InZrI3 (space group P-31m, #162) was studied in r2SCAN+rVV10, where its mass per unit volume equals 4.95 g/cc, its E_compound − E_competing phases equals 133 meV atom⁻¹ and its crystal binding energy relative to isolated atoms equals 3.36 eV/atom.